Calculated properties

| Formula | Symmetry | System | Method | Remark | Result |
|---|---|---|---|---|---|
| O4 Si1 Zr1 | I4₁/amd, No. 141 | substitutional nitrogen on the oxygen site neighboring substitutional yttrium on the zirconium site, charge 0, spin 1, about Cs symmetry | DD-PBE0 on HSE06 geometries | - | total spin-up minus spin-down population of the N atoms 1.70 electrons; total spin-up minus spin-down population of the O atoms 0.30 electrons; total spin-up minus spin-down population of the Si atoms 0.00 electrons; total spin-up minus spin-down population of the Y atoms 0.01 electrons; total spin-up minus spin-down population of the Zr atoms -0.02 electrons |
| α-Al₂O₃ | - | substitutional osmium on the aluminum site, charge -2, spin 1/2, about C1 symmetry, nucleus: O with 4 Al at 1.84 to 2.01 Å, 3.2 Å from the atom with the most spin | HSE06 | this charge is never the stable one | smallest-magnitude principal value of the ¹⁷O hyperfine tensor -6.12 MHz; principal component of A(¹⁷O) with the second-largest magnitude -6.22 MHz; largest-magnitude principal value of the ¹⁷O hyperfine tensor -8.55 MHz; core-polarization contribution to the ¹⁷O isotropic hyperfine coupling constant 0.28 MHz |
| α-cristobalite SiO2(101) with 4.9 single silanols per nm² | - | reaction O-SiMe3* + AlCl3 → O-AlCl2* + SiMe3Cl (inhibitor's displacement; following O-H* + SiMe3(NMe2) → O-SiMe3* + HNMe2; the grafted Si is bonded to one O of the surface), 1.63 nm² cell | ωB97M-V//r2SCAN+rVV10 with a CCSD(T) cluster correction | not checked against measurements; a higher saddle may lie on the way; other bonds change too | E_act, greatest rise from an energy minimum to a first-order saddle point 1.43 eV; reverse activation energy, taken as the largest rise from a minimum to a saddle point 1.20 eV |
| Al3 Sc1 | Pm-3m, No. 221 | Cu randomly substituted for Al, 2.9 per 100 lattice sites, or 4% of the Al sites, atoms at rest, averaged over directions | r2SCAN + Kubo-Greenwood on PBEsol geometries | - | residual (zero-temperature) resistivity 10.1 uOhm cm; residual resistivity per unit defect concentration 3.5 μΩ cm per % of sites |
| unsupported (0001)-oriented slab of 4 cation layers from the P-3m1 hexagonal polymorph of La₂O₃ | - | indexed on a 3.9 × 3.9 × 6.1 Å cell, at -2% biaxial strain, bare | one-shot HSE06 on r2SCAN+rVV10 orbitals and geometries | not checked against measurements; the k-mesh can miss a band edge | mean ionization potential (IP) of the top and bottom surfaces 6.77 eV; electron affinity averaged over both surfaces 0.96 eV; calculated energy gap (counting any surface states) 5.80 eV |
| FeSi-type RuSi | P2₁3, No. 198 | manganese in an interstitial position, in the growth that favours it most, with chemical potentials relative to the elements of -0.42 eV for Mn | r2SCAN with HSE06 band edges | an unsure finite-size correction; a lower state may be missing; not checked against measurements | E_form at the VBM (q = +3) 3.97 eV; E_form at the VBM (q = +2) 4.13 eV; E_form at the VBM (q = +1) 4.51 eV; E_form at the VBM (q = 0) 4.92 eV; E_form at the VBM (q = -1) 5.47 eV; E_form (EF at midgap) 4.87 eV |
| SiH₂I₂* → SiHI₂* + H* on the Ni-terminated δ-Ni₂Si(100) surface (b < a < c setting) with 5.7 I/nm² preadsorbed | - | 1.05 nm² cell | rev-vdW-DF2 | - | dTS(Si-H), breaking bond 2.79 Å; ν‡ (magnitude of the imaginary frequency, fixed slab) 407 cm^-1; net adsorbate charge at the transition state from Bader analysis -0.15 e; zero-point energy contribution to the forward activation barrier -0.06 eV |
| H-covered 4H-SiC(000-1) face (H:C = 1:1 in the top layer) after 12.2 H per nm² are replaced by Br | - | 0.98 nm² cell | r2SCAN+rVV10 | a rebuilt layer, which a real surface needn't reach; on the hexagonally stacked one of this polytype's two terraces; this method missed its lab check on level shifts | valence band maximum of the slab's upper half relative to vacuum -4.08 eV; vacuum-referenced CBM projected on the upper half of the slab -3.51 eV |
| amorphous Zn2SiO4 | - | reaction Zn-O + H2 → Zn-H + H-O of one molecule with one Zn-O bond, at one 3.4 Å bond picked for a low transition state, with the attacked Zn bonded to 3 O, and the leaving O to 1 Si and 1 Zn at angles of 107° and 120° to the bond | transition-state theory on r2SCAN+rVV10 | not checked against measurements; a learned potential made the glass; other bonds change too; may be several orders of magnitude too high; the search is unsure in glasses with a metal; reducing the cations instead may be far more favourable; the attacked bond doesn't fully break; counted from a lower form of the glass; no tunnelling or back reaction | log₁₀ k_eff (effective rate per bond in s⁻¹, equilibrium with 1 bar gas, 25 °C) 5.6 |
| amorphous In-Zn-O with In:Zn = 1:2 | - | H atom (neighbours Zn at 1.61 Å (which has 3 O); nearest O at 2.52 and 2.79 Å; H at 1.54 Å) at two interstitial H from a split H2 (charge 0; as one H on metal and a hydroxyl; the metals nearest to either H are Zn at 1.6 Å, Zn at 2.4 Å, Zn at 2.4 Å, Zn at 2.5 Å and In at 2.6 Å) | HSE06 on r2SCAN geometries | such values missed their lab check, which had only other elements; a learned potential made the glass | electric quadrupole coupling constant C_Q of the ²H nucleus 0.053 MHz; asymmetry parameter of the nuclear quadrupole interaction 0.27 |
| Mo | Im-3m, No. 229 | Cu_Mo–Cu_Mo defect pair, 108-site supercell, 2.66 Å apart, on lattice sites 2.73 Å apart, sharing no host neighbours | r2SCAN | - | excess relaxation volume of the pair over the two separated defects combined -0.1 Å^3; largest displacement among the host lattice atoms 0.05 Å; Bader charge on Cu -0.37 e; minimum Cu-Mo distance 2.72 Å; displacement of Cu from the ideal lattice site 0.04 Å |
| monoclinic HfO₂ (P21/c) alloyed with Ba and Mo at 3.12% and 3.12% of the metal sites, respectively | - | stress-free, one quasi-random Hf30BaMoO64 cell | LDA | not checked against measurements | calculated energy gap (counting any defect levels) 1.33 eV |
| diamond cubic Si | Fd-3m | Te on Si's site next to interstitial O, charge +1, spin 1/2, about Cs symmetry, nucleus: Si with 4 Si at 2.35 to 2.36 Å, 5.78 Å from the atom with the most spin, mean of 2 alike | PBEsol on HSE06 geometries | probably depends on the cell's size | local spin population from Voronoi analysis 0.006 electrons |
| prereaction complex for the ligand exchange ScCl₃(g) + BBr₃(g) → ScBrCl₂(g) + BBr₂Cl(g) | - | singlet | ωB97M-V//ωB97X-D3(BJ) | not checked against measurements | ΔH(298 K) relative to separated reactants -55.4 kJ mol⁻¹ |
| SiO2 on Si(001) (model 3) | - | Si dangling bond (backed by three Si, a centre of the Pb family) with added O near the interface, 0.9 Å into the Si from interface 1 | TASK | one site in one model; shallow levels aren't counted; a lower structure may be missing; the passivant also bonds to other atoms; includes a wider rearrangement of the stack; its rebonding leaves an atom further out short of a bond | preferred charge state for a Fermi level at the Si valence-band edge 0.00 e; stable charge state with the Fermi level at the conduction band minimum of Si -1 e |
| O_i defect in amorphous In-Ga oxide, cation ratio In:Ga = 2:1 | - | at a site where it rests at charge 0 as a peroxide ion, with O bonded to In at 2.18 Å, In at 2.23 Å, In at 2.26 Å, and O bonded to In at 2.17 Å, In at 2.43 Å, In at 2.56 Å | HSE06 (relaxed in HSE06) | a learned potential made the glass; not checked against measurements, and a related check on crystals missed; one site in one model; a lower form of another sort isn't counted | double acceptor level (−1/−2) below Ec 1.73 eV; double acceptor level (−1/−2) above Ev 0.89 eV |